Ga3P2As(1 1 0) in #36, 3.8 Å film by PET-MAD-S 1.6 (machine-learned potential) -> surface energy 0.60 J/m²
MoAg(0 1 0) in #11, 8.2 Å film by PBEsol -> work function 4.54 eV
InAl2As3 in #44 by RPBE+D3 -> theoretical smallest direct gap 1.016 eV
WMo3S8 in Pmm2, Se substituting for S (site 4 of 4), 1 in 16 by HSE06@PBE -> theoretical widest gap near the Fermi level 1.339 eV, theoretical gap between filled and empty levels 1.339 eV
α-germanium by GFN1-xTB (tight binding) -> highest zone-centre vibration of the computed cell 219.4 cm⁻¹
ordered LiZnP0.5As0.5(11-20) in #160, 4.1 Å film by HSE06 -> electron affinity 2.32 eV
CuBiOTe in #129 by PBE -> theoretical band gap 0.00 eV [measured: optical gap = 0.4 eV (optical absorption)]
ScCdInO4(11-20) in #160, 8.5 Å film by LDA -> mean distance to the nearest neighbour 2.056 Å, distance between the film's outermost nuclei 7.237 Å, shortest distance between two atoms 1.923 Å
Ta2WVO8 in P2/m by PBEsol (remark: doubtful: it includes the strain energy of another functional's geometry) -> energy of formation -2.44 eV per atom
antifluorite lithium selenide, neutral interstitial Se (Se_i), 48-atom cell by PBE -> largest shift of a host atom 1.148 Å
wurtzite Si0.5Ge0.5(11-20) in #186, 3.9 Å film, hydrogen-capped by LDA (remark: doubtful: it includes the strain energy of another functional's geometry) -> surface energy relative to the bulk and H2 molecules 0.092 J/m²
PbSnSe2 in #129 by SevenNet-0 (machine-learned potential) -> volume 29.1 Å³ per atom
rhombohedral barium titanate, neutral Ba vacancy defect (Vac_Ba), 35-atom cell by PBEsol -> largest spin moment on one atom 0.112 μB
MnAs in Pnma, (100) surface, 8.1 Å film by PBEsol -> work function 4.88 eV
VTiMo2N4 in #164 by PBEsol -> lattice constant a 2.817 Å, lattice constant c 10.93 Å
Al2GaBNP3 in #38, neutral interstitial O atom (O_i), 32-atom cell by PBE0 -> theoretical widest gap near the Fermi level 1.600 eV, theoretical gap between filled and empty levels 1.600 eV
ordered CdS0.6Se0.2Te0.2(11-20) in #160, 8.5 Å film by PBE+D3(BJ) (remark: doubtful: it includes the strain energy of another functional's geometry) -> surface energy 0.43 J/m²
Ga3NAs2 in #156, Ge substitutional on As (Ge_As) (site 1 of 2), 1 in 8 by LDA -> density of states within about 0.4 eV of the Fermi level 0.136 states/eV per atom
C15 ZrMo2 in Fd-3m by PBE -> lattice constant a 7.611 Å [measured: a = 7.581 Å (MgCu2 type)]
beta-gallium oxide(1 0 0) in #12, 11.9 Å film by HSE06@PBE -> ionization potential 8.39 eV
Al3In2P3Sb2 in Cm by r²SCAN -> energy of formation -0.39 eV per atom
Cu8O2SeS in F-43m by r2SCAN+D4 -> energy of formation -0.24 eV per atom
AgCoGaO3 in Pmn21, (100) surface, 6.0 Å film by PBE -> spin polarisation near the Fermi level -82.89 %, largest spin moment on one atom 2.351 μB
Zr2NiZnAl2(0 1 0) in #12, 7.6 Å film by PET-OMat-S (machine-learned potential) -> surface energy 1.71 J/m²